Simulation summary

Within r²SCAN, Ru₂SnPb₃ intermetallic (space group Fmm2) is found to have a mean atomic volume of 21.3 A^3/atom. Within MACE-MPA-0 (machine-learned potential), NbWGe4 (space group C2/m) is found to have a mean atomic volume of 16.0 A^3/atom.